Calculated properties

crystal	system	theory	remark	result
reaction HfHCpCl2* → HfCpCl2* + H* on Hf/N-terminated HfN(100)	-	harmonic transition-state theory on optB88-vdW//rev-vdW-DF2	the same calculation in rev-vdW-DF2 missed its lab check on barriers	log10 of the forward rate constant in s⁻¹ (200 °C) 3.2; log10 of the forward rate constant in s⁻¹ (300 °C) 5.0; log10 of the forward rate constant in s⁻¹ (400 °C) 6.3; log10 of the backward rate constant in s⁻¹ (300 °C, per site at unit coverages) 10.0
monoclinic zirconium dioxide	Cl–O complex (Cl(O)–O(i)), charge -2, spin 1/2, on the O site with 3 Zr at a mean 2.09 Å, about C1 symmetry, nucleus: Zr with 7 O at 2.05 to 2.28 Å, 5.63 Å from the atom with the most spin	HSE	hardly checked against measurements for such a metal; much of the isotropic part may be the PAW potential's error; the isotropic part is numerically unsure by about 3 MHz; the orbital term is left out, and may be large; the isotropic part lacks core polarization	principal ⁹¹Zr hyperfine value (smallest in size) -4.66 MHz; principal ⁹¹Zr hyperfine value (middle in size) -5.29 MHz; principal ⁹¹Zr hyperfine value (largest in size) -5.50 MHz
adsorbed CHNC(CH3)NC on Al/Ru-terminated RuAl(110)	-	r²SCAN+rVV10//rev-vdW-DF2	the same calculation in rev-vdW-DF2 missed its lab check; the slab's lower magnetic state isn't used	formation energy (against CH4(g), NH3(g) and H2(g)) 4.69 eV
Pca2_1 HfO2 (011) slab in vacuum (12 cation layers)	polar axis along c, clean surfaces	r²SCAN+rVV10	not checked against measurements; includes the effect of the field from its faces' net charge; it may have no barrier to the lower form; only metastable	excess stress per face along the cell's 5.22 Å edge (positive if tensile) -2.64 N/m; excess stress per face perpendicular to the cell's 5.22 Å edge (positive if tensile) 1.71 N/m; magnitude of the shear excess stress per face along the cell's 5.22 Å edge 0.56 N/m